Simulation summary

At the MACE-MPA-0 (machine-learned potential) level, Co2PtNi2Al5 (I4mm) shows a transverse speed of sound in a polycrystal of 3.022 km/s and an elastic Debye temperature of 436.0 K.